Simulation summary

According to r²SCAN, a neutral Sb vacancy in a sheet of InSbSe3 (35-atom cell) has a separation of the outermost nuclei along the surface normal of 6.643 angstrom, a mean outward NN displacement Δr around the defect of 0.053 angstrom and a largest host-atom relaxation distance of 0.197 angstrom. At the r²SCAN level, a neutral As vacancy in a sheet of AsP (32-atom cell) shows a separation of the outermost nuclei along the surface normal of 1.365 angstrom, a mean outward NN displacement Δr around the defect of -0.032 angstrom and a largest host-atom relaxation distance of 0.093 angstrom.